Computed values

- non-crystalline In-Ga oxide of metal composition In:Ga = 2:1, O atom (bonded to 3 In and 1 Ga; 3.49 Å from the defect) at an O vacancy holding one H (charge +1; as H on metal; the missing O was bonded to 1 In and 2 Ga; nearest metals Ga at 1.8 Å, Ga at 2.0 Å, In at 2.6 Å, In at 3.3 Å and In at 3.3 Å): HSE06 on r2SCAN geometries (remark: such values missed their lab check; a learned potential made the glass) quadrupole coupling C_Q of ¹⁷O -3.78 MHz
- non-crystalline In-Zn oxide of metal composition In:Zn = 5:1, O atom (bonded to 2 In and 2 Zn; 3.90 Å from the defect) at an O vacancy (charge 0; the missing O was bonded to 3 In; nearest metals In at 1.8 Å, In at 1.9 Å, In at 2.2 Å, Zn at 3.4 Å and Zn at 3.5 Å): r2SCAN (remark: such values missed their lab check; a learned potential made the glass; it may ionize in a larger cell; includes a lasting rearrangement of the glass) quadrupole coupling C_Q of ¹⁷O 3.45 MHz, field-gradient asymmetry η 0.38
- amorphous In-Ga oxide (In:Ga = 3:1), O atom (bonded to 3 In; to 4 In without the defect; 3.06 Å from the defect) at an O vacancy with one H 3.7 Å away (charge -1; as H on metal; the missing O was bonded to 2 In and 1 Ga; the metals nearest to the vacant site are In at 2.0 Å, In at 2.0 Å, In at 3.4 Å, In at 3.4 Å and In at 3.5 Å): LAK on r2SCAN geometries (remark: such values missed their lab check; a learned potential made the glass; metals trap two of the electrons, and in HSE06 such forms are almost never as stable as charge +1) quadrupole coupling C_Q of ¹⁷O 4.09 MHz
- amorphous Ga-Zn oxide (Ga:Zn = 1:2), O atom (bonded to 1 Ga and 3 Zn; 2.95 Å from the defect) at an O vacancy (charge +2; the missing O was bonded to 1 Ga and 2 Zn; nearest metals Zn at 2.4 Å, Ga at 2.4 Å, Zn at 3.0 Å, Zn at 3.2 Å and Zn at 3.5 Å): HSE06 on r2SCAN geometries (remark: such values missed their lab check; a learned potential made the glass) quadrupole coupling C_Q of ¹⁷O -3.13 MHz
- amorphous In-Ga-Zn-O (In:Ga:Zn = 2:1:3), O atom (bonded to 2 In and 2 Zn; 3.31 Å from the defect) at an O vacancy (charge 0; the missing O was bonded to 3 In and 1 Zn; nearest metals In at 1.9 Å, Zn at 2.3 Å, In at 2.4 Å, In at 2.5 Å and Zn at 2.8 Å): HSE06 on r2SCAN geometries (remark: such values missed their lab check; a learned potential made the glass; it may ionize in a larger cell) quadrupole coupling C_Q of ¹⁷O -2.42 MHz
- non-crystalline In-Zn oxide of metal composition In:Zn = 2:1, O atom (neighbours Zn at 1.98 Å (which has 4 O), Zn at 2.00 Å (4 O), Zn at 2.16 Å (4 O), In at 2.20 Å (5 O); 1.61 Å from the defect) at an O vacancy (charge +2; the missing O was bonded to 1 In and 3 Zn; nearest metals Zn at 1.8 Å, Zn at 2.0 Å, In at 2.7 Å, Zn at 2.7 Å and In at 3.3 Å): r2SCAN (remark: such values missed their lab check; a learned potential made the glass) quadrupole coupling C_Q of ¹⁷O -1.92 MHz, field-gradient asymmetry η 0.40
- non-crystalline In-Zn oxide of metal composition In:Zn = 1:1, O atom (bonded to 4 In; 3.23 Å from the defect) at interstitial H (charge -1; as a hydroxyl; nearest metals Zn at 2.5 Å, In at 2.6 Å, In at 2.8 Å, Zn at 2.8 Å and In at 3.5 Å): r2SCAN (remark: such values missed their lab check; a learned potential made the glass; it may ionize in a larger cell; metals trap two of the electrons, and in HSE06 such forms are almost never as stable as charge +1; includes a lasting rearrangement of the glass) quadrupole coupling C_Q of ¹⁷O 2.92 MHz, field-gradient asymmetry η 0.72
- non-crystalline In-Ga oxide of metal composition In:Ga = 1:2, O atom (bonded to 3 In and 1 Ga; 2.80 Å from the defect) at an O vacancy (charge +2; the missing O was bonded to 2 In and 2 Ga; nearest metals In at 2.0 Å, Ga at 2.3 Å, Ga at 2.4 Å, In at 2.5 Å and In at 3.5 Å): r2SCAN (remark: such values missed their lab check; a learned potential made the glass) quadrupole coupling C_Q of ¹⁷O 2.29 MHz, field-gradient asymmetry η 0.50
- amorphous In-Ga-Zn-O (In:Ga:Zn = 1:2:1), O atom (bonded to 2 In, 1 Ga and 1 Zn; 2.54 Å from the defect) at interstitial H (charge +1; as a hydroxyl; nearest metals Zn at 2.4 Å, Ga at 2.5 Å, In at 2.7 Å, Zn at 2.8 Å and Zn at 2.9 Å): HSE06 on r2SCAN geometries (remark: such values missed their lab check; a learned potential made the glass) quadrupole coupling C_Q of ¹⁷O 4.31 MHz
- non-crystalline Ga-Zn oxide of metal composition Ga:Zn = 2:1, O atom (bonded to 3 Ga; 2.99 Å from the defect) at an O vacancy (charge 0; the missing O was bonded to 2 Ga and 1 Zn; nearest metals Ga at 1.5 Å, Ga at 1.6 Å, Zn at 2.4 Å, Zn at 3.1 Å and Ga at 3.2 Å): HSE06 on r2SCAN geometries (remark: such values missed their lab check; a learned potential made the glass) quadrupole coupling C_Q of ¹⁷O 4.70 MHz
- amorphous In-Ga-Zn-O (In:Ga:Zn = 1:4:1), O atom (bonded to 3 Ga at 1.86 to 1.87 Å), defect-free, melt-quenched sample 5: HSE06 on r2SCAN geometries (remark: such values missed their lab check; a learned potential made the glass) quadrupole coupling C_Q of ¹⁷O 6.24 MHz
- amorphous In-Zn oxide (In:Zn = 1:5), O atom (bonded to 1 In and 2 Zn; to 1 In and 3 Zn without the defect; 2.99 Å from the defect) at interstitial H (charge -1; as H on metal; nearest metals Zn at 1.6 Å, Zn at 1.6 Å, Zn at 2.6 Å, Zn at 2.7 Å and Zn at 2.9 Å): HSE06 on r2SCAN geometries (remark: such values missed their lab check; a learned potential made the glass; the structure isn't a minimum in HSE06; usually not the lowest form at this charge; includes a lasting rearrangement of the glass) quadrupole coupling C_Q of ¹⁷O -3.18 MHz
- amorphous In-Ga-Zn-O (In:Ga:Zn = 4:1:1), O atom (bonded to 3 In; 3.38 Å from the defect) at interstitial H (charge -1; as H on metal; nearest metals In at 1.8 Å, In at 2.1 Å, Zn at 3.0 Å, In at 3.1 Å and In at 3.4 Å): HSE06 on r2SCAN geometries (remark: such values missed their lab check; a learned potential made the glass; usually not the lowest form at this charge) quadrupole coupling C_Q of ¹⁷O 4.66 MHz
- non-crystalline In-Zn oxide of metal composition In:Zn = 1:2, O atom (bonded to 2 In and 2 Zn; 3.92 Å from the defect) at interstitial H (charge +1; as a hydroxyl; nearest metals Zn at 2.2 Å, Zn at 2.5 Å, In at 2.6 Å, In at 2.6 Å and In at 2.8 Å): r2SCAN (remark: such values missed their lab check; a learned potential made the glass) quadrupole coupling C_Q of ¹⁷O 2.03 MHz, field-gradient asymmetry η 0.86
- amorphous In-Ga-Zn-O (In:Ga:Zn = 2:1:2), O atom (bonded to 2 In and 1 Zn; 3.71 Å from the defect) at two interstitial H from a split H2 (charge 0; as one H on metal and a hydroxyl; the metals nearest to either H are Zn at 1.6 Å, In at 2.7 Å, In at 2.8 Å, Zn at 2.8 Å and In at 3.1 Å): HSE06 on r2SCAN geometries (remark: such values missed their lab check; a learned potential made the glass; the sign means little, as η is near 1) quadrupole coupling C_Q of ¹⁷O -5.04 MHz
- amorphous In-Ga-Zn-O (In:Ga:Zn = 2:3:1), O atom (bonded to 1 In and 2 Ga; 2.83 Å from the defect) at interstitial H (charge -1; as a hydroxyl; nearest metals Ga at 2.4 Å, Ga at 2.5 Å, In at 2.6 Å, Ga at 2.8 Å and In at 3.2 Å): LAK on r2SCAN geometries (remark: such values missed their lab check; a learned potential made the glass; the structure isn't a minimum in HSE06; metals trap two of the electrons, and in HSE06 such forms are almost never as stable as charge +1) quadrupole coupling C_Q of ¹⁷O 4.58 MHz
- amorphous In-Ga-Zn oxide (In:Ga:Zn = 2:1:1), O atom (bonded to 1 In, 1 Ga and 1 Zn; 3.07 Å from the defect) at an O vacancy (charge +2; the missing O was bonded to 1 In, 2 Ga and 1 Zn; nearest metals In at 1.9 Å, Ga at 2.2 Å, Zn at 2.2 Å, Ga at 2.3 Å and Zn at 2.9 Å): HSE06 on r2SCAN geometries (remark: such values missed their lab check; a learned potential made the glass) quadrupole coupling C_Q of ¹⁷O -3.03 MHz
- amorphous In-Ga-Zn-O (In:Ga:Zn = 5:1:6), O atom (bonded to 3 In and 1 Zn; 2.54 Å from the defect) at interstitial H (charge -1; as H on metal; nearest metals Zn at 1.7 Å, Zn at 1.9 Å, In at 2.3 Å, Zn at 2.5 Å and Zn at 3.1 Å): LAK on r2SCAN geometries (remark: such values missed their lab check; a learned potential made the glass; usually not the lowest form at this charge; includes a lasting rearrangement of the glass) quadrupole coupling C_Q of ¹⁷O -1.68 MHz
- non-crystalline In-Ga oxide of metal composition In:Ga = 1:1, O atom (of a hydroxyl; neighbours Ga at 2.09 Å (which has 4 O), In at 2.40 Å (6 O), In at 2.40 Å (6 O); H at 0.973 Å; 0.97 Å from the defect) at interstitial H (charge -1; as a hydroxyl; nearest metals Ga at 2.6 Å, In at 2.6 Å, In at 2.6 Å, Ga at 3.1 Å and In at 3.2 Å): HSE06 on r2SCAN geometries (remark: such values missed their lab check; a learned potential made the glass; it may ionize in a larger cell; metals trap two of the electrons, and in HSE06 such forms are almost never as stable as charge +1; includes a lasting rearrangement of the glass) quadrupole coupling C_Q of ¹⁷O -6.12 MHz, field-gradient asymmetry η 0.21
- amorphous In-Ga-Zn oxide (In:Ga:Zn = 3:1:1), O atom (bonded to 2 In and 2 Zn; 3.28 Å from the defect) at interstitial H (charge -1; as a hydroxyl; nearest metals Ga at 2.5 Å, In at 2.6 Å, In at 2.7 Å, Zn at 2.8 Å and In at 2.8 Å): LAK on r2SCAN geometries (remark: such values missed their lab check; a learned potential made the glass; it may ionize in a larger cell; metals trap two of the electrons, and in HSE06 such forms are almost never as stable as charge +1) quadrupole coupling C_Q of ¹⁷O 2.48 MHz
- amorphous In-Ga-Zn-O (In:Ga:Zn = 1:3:6), O atom (bonded to 2 Ga and 1 Zn; 3.38 Å from the defect) at an O vacancy with one H 3.7 Å away (charge -1; as H on metal; the missing O was bonded to 1 Ga and 3 Zn; the metals nearest to the vacant site are Ga at 1.3 Å, Ga at 1.7 Å, Zn at 2.3 Å, Zn at 3.3 Å and Zn at 3.4 Å): LAK on r2SCAN geometries (remark: such values missed their lab check; a learned potential made the glass; metals trap two of the electrons, and in HSE06 such forms are almost never as stable as charge +1) quadrupole coupling C_Q of ¹⁷O 4.43 MHz
- non-crystalline Ga-Zn oxide of metal composition Ga:Zn = 5:1, O atom (bonded to 2 Ga and 1 Zn; 2.80 Å from the defect) at interstitial H (charge +1; as a hydroxyl; nearest metals Ga at 2.4 Å, Ga at 2.4 Å, Ga at 2.8 Å, Ga at 3.0 Å and Ga at 3.1 Å): r2SCAN (remark: such values missed their lab check; a learned potential made the glass) quadrupole coupling C_Q of ¹⁷O 6.13 MHz, field-gradient asymmetry η 0.13
- amorphous In-Ga-Zn-O (In:Ga:Zn = 1:1:2), O atom (bonded to 1 In, 1 Ga and 2 Zn at 1.86 to 2.32 Å), defect-free, melt-quenched sample 7: r2SCAN (remark: such values missed their lab check; a learned potential made the glass) quadrupole coupling C_Q of ¹⁷O -2.14 MHz, field-gradient asymmetry η 0.89
- amorphous In-Ga-Zn-O (In:Ga:Zn = 1:1:4), O atom (bonded to 2 Ga and 1 Zn; 2.83 Å from the defect) at an O vacancy holding two H (charge +2; as one H on metal and a hydroxyl; the missing O was bonded to 1 In, 1 Ga and 2 Zn; nearest metals Ga at 1.9 Å, Zn at 2.0 Å, In at 2.6 Å, Ga at 3.3 Å and Zn at 3.5 Å): r2SCAN (remark: such values missed their lab check; a learned potential made the glass; the structure isn't a minimum in HSE06; the sign means little, as η is near 1) quadrupole coupling C_Q of ¹⁷O -4.00 MHz, field-gradient asymmetry η 0.99
- non-crystalline In-Ga oxide of metal composition In:Ga = 1:5, O atom (bonded to 3 Ga at 1.82 to 1.88 Å) (the higher in coupling of 2 such), defect-free, melt-quenched sample 4: HSE06 on r2SCAN geometries (remark: such values missed their lab check; a learned potential made the glass) quadrupole coupling C_Q of ¹⁷O 5.50 MHz
- amorphous Ga-Zn oxide (Ga:Zn = 1:5), O atom (bonded to 4 Zn; 3.62 Å from the defect) at an O vacancy holding two H (charge +2; as one H on metal and a hydroxyl; the missing O was bonded to 2 Ga and 1 Zn; nearest metals Ga at 1.7 Å, Zn at 2.0 Å, Ga at 2.9 Å, Zn at 3.0 Å and Ga at 3.3 Å): r2SCAN (remark: such values missed their lab check; a learned potential made the glass) quadrupole coupling C_Q of ¹⁷O -2.66 MHz, field-gradient asymmetry η 0.86
- non-crystalline Ga₂O₃, O atom (bonded to 3 Ga; 3.37 Å from the defect) at interstitial H (charge -1; as a hydroxyl; nearest metals Ga at 2.5 Å, Ga at 2.6 Å, Ga at 2.9 Å, Ga at 3.2 Å and Ga at 3.2 Å): r2SCAN (remark: such values missed their lab check; a learned potential made the glass; it may ionize in a larger cell; metals trap two of the electrons) quadrupole coupling C_Q of ¹⁷O 5.65 MHz, field-gradient asymmetry η 0.34
- amorphous In-Ga-Zn-O (In:Ga:Zn = 10:1:1), O atom (bonded to 3 In at 2.02 to 2.19 Å), defect-free, melt-quenched sample 5: HSE06 on r2SCAN geometries (remark: such values missed their lab check; a learned potential made the glass) quadrupole coupling C_Q of ¹⁷O 5.17 MHz
- non-crystalline Ga-Zn oxide of metal composition Ga:Zn = 1:1, O atom (bonded to 2 Ga and 1 Zn; 2.16 Å from the defect) at interstitial H (charge +1; as a hydroxyl; nearest metals Ga at 2.4 Å, Zn at 2.6 Å, Ga at 2.7 Å, Zn at 2.9 Å and Ga at 3.1 Å): r2SCAN (remark: such values missed their lab check; a learned potential made the glass; the sign means little, as η is near 1) quadrupole coupling C_Q of ¹⁷O 3.01 MHz, field-gradient asymmetry η 0.92